Simulation summary

When LaAuO₂ (R-3m) ((0001) plane strained biaxially by +0.5%) is calculated with HSE06 (remark: without LO-TO splitting), the highest-frequency Γ mode without LO–TO splitting is 640 cm-1.
When RbYSeTe (R3m) is calculated with rev-vdW-DF2 (remark: without LO-TO splitting), the highest-frequency Γ mode without LO–TO splitting is 191 cm-1.